MnPtCo2Cu2 in P4/mmm by GGA-PBEsol => density of states N(E) averaged over approximately EF ± 0.4 eV 1.107 states/eV per atom, spin polarization around the Fermi energy -56.73 %, maximum phonon frequency at Γ (simulation cell) 288.6 1/cm, highest spin magnetic moment among all atomic sites 3.147 μB
Ga2TaF8 in C2/m by rVV10 => density of states N(E) averaged over approximately EF ± 0.4 eV 0.080 states/eV per atom